DFT results

| formula | symmetry | functional | bulk modulus [GPa] |
|---|---|---|---|
| Y4HfN5 | I4/m | DFT-r2SCAN | 188 |